Formula & Space group & System & Functional & Remark & Result \\
\hline
Ni(CH2CHCH2)Cp adsorbed on Ni/Si-terminated NiSi(111) precovered with 5.2 Cl per nm² & - & surface cell area 1.16 nm² & optB88-vdW//rev-vdW-DF2 & the same calculation in rev-vdW-DF2 missed its lab check on clean surfaces; the search may have missed a lower arrangement of the layer; it binds differently on the clean surface & E$_{ads}$ − E$_{ads}$(clean surface), positive if weaker 1.18 eV \\
zinc-blende GaAs & F-43m & vanadium (V, which isn't a vacancy) on Ga's site, charge -1, spin 3/2, about C3v symmetry, nucleus: Ga with 4 As at 2.42 to 2.46 Å, 3.93 Å from the atom with the most spin, mean of 3 alike & PBEsol on HSE06 geometries & - & Voronoi atomic spin population ρ 0.010 electrons \\
complex of one oxygen vacancy and 2 hydrogen atoms near the a-ZrO$_2$/a-Al$_2$O$_3$ interface & - & 0.1 Å deep in a-Al$_2$O$_3$, measured from interface 1 & HISS & one site in one model; the defect moves or rebonds away from this site; a lower structure may be missing; a nearby site is lower; a lower state of another sort isn't counted; not checked against measurements & total binding energy with respect to 2 isolated H atoms (positive = stable), with the charge state held at +2 3.35 eV \\
hafnon (hafnium silicate) & - & Zn-for-Hf substitution (ZnHf), total magnetic moment 1 μB for q = -1 and 0 μB for q = -2 & HISS & one charge is never the lowest (negative U); such values missed their lab check & emission FWHM at 0 K for electron capture in charge state -1 0.62 eV \\
TaAl$_3$ (tantalum trialuminide) & I4/mmm & D022 structure, shear on the (001) plane in the [010] direction, remaining stresses relaxed to zero & r²SCAN & - & lowest vibrational frequency of a small supercell strained 14% in shear (rigid translations removed, imaginary shown as negative) 2.66 THz; lowest vibrational frequency of a small supercell strained 21% in shear (rigid translations removed, imaginary shown as negative) 0.63 THz \\
*CH$_2$C(O)CHC(CH$_2$)O + *O → *CH$_2$C(O)CHC(CH)O + *OH on Ir(100) & - & - & optB88-vdW//rev-vdW-DF2 & not checked against measurements & ΔE$_r$ (each adsorbed species calculated separately) -0.02 eV \\
near-interface Si dangling bond with three O back-bonds at SiO$_2$/Si(001) & - & 3.1 Å into the amorphous SiO2 from interface 1, total charge 0, reaction: Si• + NH3 → Si-NH2 + H & r²SCAN+rVV10 + transition-state theory with a kT/h prefactor & one path at one site in one model; the bonds that change differ from those named; the products have a lower arrangement; not checked against measurements & log10 of the reverse-reaction rate per second with zero-point vibrational energy correction, 125 °C 10.1; log10 of the reverse-reaction rate per second with zero-point vibrational energy correction, 400 °C 11.5 \\
amorphous Al$_2$O$_3$ sandwiched between two W(110) electrodes & - & model's 7 W atoms bonded to eight W, one Al and one O in the electrode in a stack & PBEsol on r²SCAN geometries & atoms' shifts narrowly missed their lab check; one small model of the interface; the stack has a lower, rebuilt form & mean initial-state W 4f binding energy shift relative to the electrode-interior average 0.06 eV; lowest W 4f binding energy shift without final-state screening, with zero at the mean line in the electrode interior -0.06 eV; highest W 4f binding energy shift in the initial-state approximation, relative to the average binding energy in the electrode interior 0.17 eV \\
product complex of the gas-phase ligand exchange Ti(CH3)2Cp2 + BH3 → TiH(CH3)Cp2 + BH2CH3 & - & singlet state & PW6B95-D3(BJ)//ωB97X-D3(BJ) & not checked against measurements & enthalpy change from the free reactants at 298 K -187.7 kJ/mol \\
a-InZnO (In:Zn = 2:1) & - & O atom (bonded to 3 In; 2.82 Å from the defect) at an O vacancy holding two H (charge +2; as one H on metal and a hydroxyl; the missing O was bonded to 2 In and 2 Zn; nearest metals Zn at 2.2 Å, In at 2.2 Å, Zn at 2.3 Å, In at 2.6 Å and In at 2.9 Å) & r²SCAN & such values missed their lab check; a learned potential made the glass; includes a lasting rearrangement of the glass & electric quadrupole coupling constant C_Q of the O-17 nucleus 5.53 MHz; quadrupolar asymmetry 0.27 \\
alpha-tin monoxide & P4/nmm & F–vacancy defect pair (FO–VO), charge +1, atom: Sn with 2 O at 2.16 to 2.24 Å and 1 F at 2.43 Å, 2.2 Å from the defect & r²SCAN ΔSCF & such values missed their lab check, which had only other elements & ΔE$_B$(Sn 3d) relative to the perfect crystal -0.18 eV; initial-state component of the tin 3d XPS chemical shift, referenced to the defect-free host 0.33 eV; screening contribution to the Sn 3d binding-energy shift with respect to the pristine crystal -0.51 eV \\
amorphous oxide with a metal composition of In:Ga:Zn = 1:1:2 & - & O atom (bonded to 2 In and 2 Zn; 2.64 Å from the defect) at an O vacancy holding one H (charge +1; as H on metal; the missing O was bonded to 1 In, 1 Ga and 2 Zn; nearest metals Ga at 1.8 Å, Zn at 2.2 Å, In at 2.5 Å, Zn at 2.9 Å and Ga at 3.2 Å) & r²SCAN & such values missed their lab check; a learned potential made the glass & electric quadrupole coupling constant C_Q of the O-17 nucleus -2.58 MHz; quadrupolar asymmetry 0.80 \\
perovskite-type CaTiO$_3$ co-doped on the Ca sublattice with 1 La and 1 Na per 8 formula units & - & Pm-symmetry configuration, lowest in energy of those found, stress σ = 0, pseudocubic directions with c ≥ b ≥ a & r²SCAN+rVV10 & this method missed its lab check; the perovskite cell's tilts and polarity may come from its cation order; the cell is polar, so this may be a frozen ferroelectric's response; its force constants are noisier than usual & soft TO mode frequency for E ∥ a 69 cm⁻¹; soft-mode frequency (E ∥ b) 101 cm⁻¹; soft-mode frequency (E ∥ c) 132 cm⁻¹; soft-mode share of the a-axis lattice permittivity 0.70; ratio of the soft-mode dielectric strength to the ionic permittivity along b 0.29; relative weight of the soft mode in the phonon part of the permittivity (E ∥ c) 0.14 \\
polar orthorhombic (Pca21) ZrO$_2$ with La on 6.25% of the cation sites and W on 3.12% of the cation sites & - & mechanically free, single SQS configuration Zr$_{29}$La$_2$WO$_{64}$, uniform polarization flip, spacer layers turn polar and polar layers turn into spacers & HSE06 on r²SCAN+rVV10 geometries & - & computed band gap (at the transition state) 4.19 eV \\
the gas-phase protolysis Mo(N(CH3)2)4 + (CH3)2NNH2 → Mo(CH3N(CH3)NH)(N(CH3)2)3 + HN(CH3)2 & - & - & transition-state theory with Eckart tunneling on PBE0-D3(BJ)//ωB97X-D3(BJ) & the same calculation in ωB97M-V missed its lab check on rates; part of the path wasn't followed, so the barrier may be higher & log10 of the bimolecular rate constant in cm³/(molecule·s) at 100 °C (high-pressure limit) -24.6; log10 of the bimolecular rate constant in cm³/(molecule·s) at 200 °C (high-pressure limit) -22.8; log10 of the bimolecular rate constant in cm³/(molecule·s) at 300 °C (high-pressure limit) -21.6; log10 of the bimolecular rate constant in cm³/(molecule·s) at 400 °C (high-pressure limit) -20.7 \\
Co (cobalt) & P6$_3$/mmc & step along the [1$\bar{2}$10] direction, of the type produced by an offcut toward (10$\bar{1}$0), on the (10$\bar{1}$1)-oriented surface, (40$\bar{4}$3) vicinal slab, no reconstruction, step height 1 layer, terrace width 17.0 Å, short first interlayer spacing on the terrace, second-lowest-energy step-edge termination (PBEsol), minimum coordination number 6 at Co, evaluated at the Co site of coordination number 6 within 2.92 Å & PBEsol & - & outward relaxation perpendicular to the vicinal surface relative to the bulk-terminated position -0.12 angstrom; average change from bulk in the lengths of bonds to neighboring atoms -2.7 %; occupied d-band center relative to the Fermi level -2.02 eV; magnetic moment on the atom 1.87 μ_B \\